PBEsol+D3(BJ) predicts that AuInS2 [P42/m, no. 84] (remark: doubtful: it includes the strain energy of another functional's geometry) has a formation energy of -0.24 eV/atom.

DFT-PBEsol gives Li2CdSn [Fm-3m] a volume of 18.1 Å³/atom.

HISS predicts that Ag8CuIn3 [P3m1, no. 156] has a volume of 19.0 Å³/atom.

PET-OMat-S (machine-learned potential) predicts that Cu2HgS2Te2Zr [C2, no. 5] (-2.25% uniaxial strain along [001]) has a volume of 25.8 Å³/atom.

SevenNet-0 (machine-learned potential) predicts that Cl3CsLi2 [P-4m2, no. 115] has a formation energy of -1.91 eV/atom.

hybrid DFT (HSE06) gives MgCdSeTe [R3m] a formation energy of -0.94 eV/atom.

hybrid DFT (HSE06) gives Au2Lu [P6/mmm, no. 191] (+2.4% uniaxial strain along [0001]) a density of states within about 0.2 eV of the Fermi level of 0.491 states/eV per atom and a mean Fermi velocity of 7.178 10⁵ m/s.

DFT-PBEsol gives Sr2Ca2Sn3GeN4 [Pm] a volume of 18.8 Å³/atom.

hybrid DFT (HSE06) gives B6NAs5 [Pmm2] (on the lattice of B6NP5) a computed smallest direct gap of 0.890 eV.

MS0 predicts that Sr2IrRhZn4 [Amm2] (+3.38% shear strain between [001] and [100]) has a density of states within about 0.2 eV of the Fermi level of 0.493 states/eV per atom.

BEEF-vdW gives rock-salt SbSn a density of states within about 0.2 eV of the Fermi level of 0.499 states/eV per atom, a mean Fermi velocity of 12.58 10⁵ m/s, a shear modulus (Hill average) of 23.77 GPa, a Young's modulus (Hill average) of 60.61 GPa, a Poisson's ratio (Hill average) of 0.275 and a longitudinal speed of sound in a polycrystal of 3.421 km/s.

HISS gives Co2W [C2/m, no. 12] (at 12 GPa) a density of states within about 0.2 eV of the Fermi level of 0.511 states/eV per atom.